Simulation summary

PBE+D3(BJ) run on trigonal Bi2SbTe3 [P3m1] finished: lattice constant a = 4.381 Å, lattice constant c = 23.69 Å, density = 7.780 g/cm³, mean distance to the nearest neighbour = 3.075 Å, shortest distance from Te to its first shell of neighbours = 3.016 Å, longest distance from Te to its first shell of neighbours = 3.419 Å
PBE+D3(BJ) run on rhombohedral AgLaSeTe [R3m] finished: lattice constant a = 4.574 Å, lattice constant c = 18.22 Å, density = 6.842 g/cm³, mean distance to the nearest neighbour = 2.883 Å
DFT (PBE) run on orthorhombic AlBiO3 [Pmm2], under 12 GPa finished: lattice constant a = 2.924 Å, lattice constant b = 3.691 Å, density = 8.441 g/cm³, mean distance to the nearest neighbour = 1.966 Å, shortest distance from O to its first shell of neighbours = 1.846 Å, longest distance from O to its first shell of neighbours = 2.271 Å [lab value: AlBiO3 (perovskite, R3c) at ambient pressure: density = 8.201 g/cm³ (from unit-cell volume)]
DFT (PBEsol) run on NbMoNi6 [P-6m2], at 2.5 GPa finished: lattice constant a = 5.024 Å, lattice constant c = 4.227 Å, density = 9.721 g/cm³, mean distance to the nearest neighbour = 2.488 Å
DFT (r2SCAN) run on trigonal Nb5TaN6 [P3m1] finished: lattice constant a = 3.169 Å, lattice constant c = 18.08 Å, density = 7.706 g/cm³, mean distance to the nearest neighbour = 1.973 Å
DFT (PBEsol) run on trigonal Nb4CN3 [P-3m1] finished: lattice constant a = 3.062 Å, lattice constant c = 10.64 Å, density = 8.182 g/cm³, mean distance to the nearest neighbour = 2.181 Å, shortest distance from N to its first shell of neighbours = 2.181 Å, longest distance from N to its first shell of neighbours = 2.295 Å
DFT (PBEsol) run on rhombohedral ordered Zr0.4Ti0.6 [R-3m] finished: lattice constant a = 4.682 Å, lattice constant c = 14.73 Å, density = 5.809 g/cm³, mean distance to the nearest neighbour = 2.763 Å
DFT (PBEsol) run on monoclinic ZnHg3Se2TeS [Pm], -2% (001) biaxial strain finished: lattice constant a = 7.252 Å, lattice constant b = 4.190 Å, lattice constant c = 7.540 Å, density = 7.543 g/cm³, mean distance to the nearest neighbour = 2.527 Å, shortest distance from Te to its first shell of neighbours = 2.726 Å
DFT (PBE) run on BaNiO3-type barium zirconium selenide finished: lattice constant a = 7.221 Å, lattice constant c = 6.421 Å, density = 5.332 g/cm³, mean distance to the nearest neighbour = 2.877 Å
DFT (PBEsol) run on tetragonal Ru2Ta3 [P4/mmm] finished: lattice constant a = 3.185 Å, lattice constant c = 15.68 Å, density = 15.56 g/cm³, mean distance to the nearest neighbour = 2.736 Å, shortest distance from Ru to its first shell of neighbours = 2.713 Å, longest distance from Ru to its first shell of neighbours = 3.270 Å
DFT (PBE) run on orthorhombic TiKOTe [Pmm2], +2% (010) biaxial strain finished: lattice constant a = 3.684 Å, lattice constant b = 4.727 Å, lattice constant c = 6.454 Å, density = 3.407 g/cm³, mean distance to the nearest neighbour = 2.357 Å, shortest distance from Ti to its first shell of neighbours = 1.956 Å
PBE+D3(BJ) run on hexagonal ordered W0.5Mo0.5Se2 [P-6m2], +2% (0001) biaxial strain finished: lattice constant a = 3.345 Å, lattice constant c = 12.66 Å, density = 8.063 g/cm³, mean distance to the nearest neighbour = 2.545 Å, shortest distance from Mo to its first shell of neighbours = 2.541 Å, longest distance from Mo to its first shell of neighbours = 2.541 Å
DFT (PBE) run on Ta3IrNi2 [Pmma] finished: lattice constant a = 13.37 Å, lattice constant b = 2.838 Å, lattice constant c = 4.757 Å
PBE+D3(BJ) run on monoclinic ordered MoS0.25Se1.75 [Cm], uniaxial strain ε = -1.6% along [010] finished: lattice constant a = 26.01 Å, lattice constant b = 3.209 Å, lattice constant c = 5.665 Å, density = 6.969 g/cm³, mean distance to the nearest neighbour = 2.489 Å, shortest distance from S to its first shell of neighbours = 2.400 Å
DFT (PBE) run on orthorhombic FeAuOSe [Cmme] finished: lattice constant a = 5.575 Å, lattice constant b = 5.588 Å, lattice constant c = 8.695 Å, density = 8.527 g/cm³, mean distance to the nearest neighbour = 2.392 Å
DFT (r2SCAN) run on Ag2CuIn [P3m1], at 6 GPa finished: lattice constant a = 2.922 Å, lattice constant c = 27.14 Å, density = 9.784 g/cm³, mean distance to the nearest neighbour = 2.740 Å, shortest distance from In to its first shell of neighbours = 2.712 Å, longest distance from In to its first shell of neighbours = 3.009 Å
rev-vdW-DF2 run on monoclinic Sn3Ge5Se7Te [Pm] finished: lattice constant a = 8.899 Å, lattice constant b = 4.042 Å, lattice constant c = 11.38 Å, density = 5.675 g/cm³, mean distance to the nearest neighbour = 2.649 Å, β of the conventional cell = 90.30 °
DFT (r2SCAN) run on orthorhombic Ti2CuYO6 [Pmn21] finished: lattice constant a = 7.460 Å, lattice constant b = 5.676 Å, lattice constant c = 5.202 Å, density = 5.190 g/cm³, mean distance to the nearest neighbour = 1.930 Å
DFT (PBEsol) run on trigonal SnSi4C3Ge2 [P3m1], under 10 GPa finished: lattice constant a = 3.363 Å, lattice constant c = 14.45 Å, density = 4.840 g/cm³, mean distance to the nearest neighbour = 1.973 Å, shortest distance from Si to its first shell of neighbours = 1.829 Å, longest distance from Si to its first shell of neighbours = 2.006 Å
DFT (PBE) run on rhombohedral Al5GaN6 [R32] finished: lattice constant a = 5.743 Å, lattice constant c = 12.87 Å, density = 3.911 g/cm³, mean distance to the nearest neighbour = 1.910 Å
DFT (PBEsol) run on rhombohedral AlGa2InO6 [R3] finished: lattice constant a = 5.088 Å, lattice constant c = 13.48 Å, density = 6.218 g/cm³, mean distance to the nearest neighbour = 1.935 Å
PBE+D3(BJ) run on hexagonal WNbS4 [P-6m2], +3% (0001) biaxial strain finished: lattice constant a = 3.321 Å, lattice constant c = 11.91 Å, density = 5.914 g/cm³, mean distance to the nearest neighbour = 2.457 Å, shortest distance from Nb to its first shell of neighbours = 2.470 Å, longest distance from Nb to its first shell of neighbours = 2.470 Å
DFT (PBEsol) run on AlNb2C MAX phase, -2% (11-20) biaxial strain finished: lattice constant a = 3.055 Å, lattice constant c = 13.57 Å, density = 6.693 g/cm³, mean distance to the nearest neighbour = 2.308 Å, shortest distance from Nb to its first shell of neighbours = 2.142 Å, longest distance from Nb to its first shell of neighbours = 2.167 Å [lab value: unstrained AlNb2C (MAX phase, P63/mmc): a = 3.1, c = 13.8 Å; unstrained AlNb2C (P63/mmc): density = 6.5 g/cm³]
DFT (PBE) run on cubic Si7C [P-43m] finished: lattice constant a = 5.194 Å, density = 2.471 g/cm³, mean distance to the nearest neighbour = 2.138 Å